Simulation summary

ScZn2In [P4/mmm] by OFR2 -> D(E) averaged from about 0.2 eV below to about 0.2 eV above E_F 0.590 states/eV per atom, mean Fermi velocity ⟨v_F⟩ 5.904 10⁵ m/s
BaMgPd₂Zn [I-4m2] by r2SCAN -> D(E) averaged from about 0.2 eV below to about 0.2 eV above E_F 0.350 states/eV per atom, ħω_p (directional average) 4.013 eV, bare in-plane plasma frequency ω_p,ab 4.453 eV, c-axis unscreened plasma energy 2.941 eV, ρ_0λ averaged over transport directions 21.57 10⁻¹⁶ Ω m², in-plane ρλ product 18.00 10⁻¹⁶ Ω m²
Ta3Cu2 [I4/mmm] by r2SCAN -> D(E) averaged from about 0.2 eV below to about 0.2 eV above E_F 0.526 states/eV per atom, ħω_p (directional average) 4.571 eV, bare in-plane plasma frequency ω_p,ab 5.294 eV, ρ_0λ averaged over transport directions 11.72 10⁻¹⁶ Ω m², in-plane ρλ product 8.786 10⁻¹⁶ Ω m², ρ_0 × λ (∥ c) 35.24 10⁻¹⁶ Ω m²
CaRhNiGa₂ [I-4m2] by HSEsol -> D(E) averaged from about 0.2 eV below to about 0.2 eV above E_F 0.327 states/eV per atom
V₂PtSi₂ [Immm] by mBEEF -> D(E) averaged from about 0.2 eV below to about 0.2 eV above E_F 0.600 states/eV per atom
RhNiCuGa [F-43m] by HSE06 -> D(E) averaged from about 0.2 eV below to about 0.2 eV above E_F 0.199 states/eV per atom, mean Fermi velocity ⟨v_F⟩ 8.259 10⁵ m/s
Sc₂MoB₆ [P6/mmm] by HSE06 -> D(E) averaged from about 0.2 eV below to about 0.2 eV above E_F 0.100 states/eV per atom
MgLaCuGa [F-43m] by r2SCAN -> D(E) averaged from about 0.2 eV below to about 0.2 eV above E_F 0.416 states/eV per atom, mean Fermi velocity ⟨v_F⟩ 6.559 10⁵ m/s, ħω_p (directional average) 4.961 eV, ρ_0λ averaged over transport directions 14.21 10⁻¹⁶ Ω m²
CoSi₂Al₆ [P-62m], at the lattice parameters of CoGa₂Al₆ by LDA -> D(E) averaged from about 0.2 eV below to about 0.2 eV above E_F 0.346 states/eV per atom
Sc3Pd2Ni [P4/mmm], -1% uniaxial strain along [110] by optB88-vdW -> D(E) averaged from about 0.2 eV below to about 0.2 eV above E_F 0.645 states/eV per atom, strain-induced change in total energy 0.475 meV/atom, uniaxial tensile stress (negative in compression) -1.138 GPa
TiNi4Al5 [P4/mmm] by OFR2 -> D(E) averaged from about 0.2 eV below to about 0.2 eV above E_F 0.492 states/eV per atom
SrPbCu2O2Se2 [P3m1] by r2SCAN -> D(E) averaged from about 0.2 eV below to about 0.2 eV above E_F 0.736 states/eV per atom
NbMo₅ [Cmmm] by r2SCAN -> D(E) averaged from about 0.2 eV below to about 0.2 eV above E_F 0.497 states/eV per atom
CuNiGaAl [P4mm] by SCAN -> D(E) averaged from about 0.2 eV below to about 0.2 eV above E_F 0.224 states/eV per atom, mean Fermi velocity ⟨v_F⟩ 9.159 10⁵ m/s
MoP₂ [C2/m], P = 9 GPa by LDA -> D(E) averaged from about 0.2 eV below to about 0.2 eV above E_F 0.193 states/eV per atom
FeNi2Te4 [C2/m], +2% biaxial strain in the (001) plane by PBEsol -> D(E) averaged from about 0.2 eV below to about 0.2 eV above E_F 0.853 states/eV per atom, strain-induced change in total energy 8.364 meV/atom, average in-plane stress (tensile positive) 3.373 GPa